Calculated properties

1. Ag2TaNbO6 [C2]: GGA-PBEsol directionally averaged hole effective mass (harmonic mean) 1.509 m_e
2. rock-salt magnesium oxide, +3% biaxial strain parallel to (001): GGA-PBE directionally averaged hole effective mass (harmonic mean) 0.821 m_e, energy relative to the unstrained structure 14.21 meV atom⁻¹, mean biaxial stress (tension positive) 7.379 GPa
3. cubic cadmium fluoride, -3% uniaxial strain parallel to [110]: r²SCAN (remark: doubtful) directionally averaged hole effective mass (harmonic mean) 2.773 m_e
4. Hf<sub>3</sub>S<sub>4</sub>Se<sub>2</sub>, two-dimensional (2D) nanosheet, uniaxial strain of -0.5% in the sheet plane, transverse to the shortest primitive vector: GGA-PBE directionally averaged hole effective mass (harmonic mean) 0.224 m_e, energy relative to the unstrained structure 0.264 meV atom⁻¹, uniaxial membrane stress (negative in compression) -0.371 N/m
5. CsTlI₂ [P3̄m1]: GGA-PBE directionally averaged hole effective mass (harmonic mean) 1.308 m_e, G<sub>VRH</sub> 4.41 GPa, Hill-averaged Young's modulus 11.60 GPa, single-crystal elastic constant C11 14.00 GPa, single-crystal elastic constant C12 8.48 GPa
6. CaZn2N2 [P-3m1], on the lattice of SrZn2N2: r²SCAN directionally averaged hole effective mass (harmonic mean) 0.246 m_e
7. fluorite thorium dioxide, +2% biaxial strain parallel to (001): r²SCAN directionally averaged hole effective mass (harmonic mean) 1.284 m_e, energy relative to the unstrained structure 14.85 meV atom⁻¹, mean biaxial stress (tension positive) 7.952 GPa
8. HfTi3O8 [P2/m]: SCAN directionally averaged hole effective mass (harmonic mean) 2.264 m_e